Simulation summary

r2SCAN+SOC predicts that Ta4Nb2Mo3W3 in I4/mmm (remark: doubtful: it includes the strain energy of another functional's geometry) has an enthalpy of mixing ΔH_mix from the P4/mmm end members Ta2NbMo3 and Ta2NbW3 of 2.868 meV per atom.